Simulation summary

Within r2SCAN meta-GGA, Ba2 Ge1 P4 [I-42d] (temperature: 300) is found to have a lattice contribution to the c-axis thermal conductivity at 300 K from Boltzmann transport theory at the r2SCAN level of 1.44 W/(m·K).

Within r2SCAN+rVV10, Co2 Se4 Zn1 [Fd-3m] (temperature: 300) is found to have a lattice contribution to the c-axis thermal conductivity at 300 K from Boltzmann transport theory at the r2SCAN level of 15.23 W/(m·K).

In the lab, SiC (4H, P63mc) shows a thermal conductivity of 345 W/(m K) (single crystal, along c, 300 K, semi-insulating). SiC (carborundum) [R-3m] (temperature: 300) was studied in r2SCAN meta-GGA, where its lattice contribution to the c-axis thermal conductivity at 300 K from Boltzmann transport theory at the r2SCAN level equals 48.24 W/(m·K).

O6 Sb1 Sc1 Ti1 [P42nm] (temperature: 300, grain: 20) was studied in r2SCAN meta-GGA, where its lattice contribution to the c-axis thermal conductivity at 300 K from Boltzmann transport theory at the r2SCAN level equals 12.88 W/(m·K).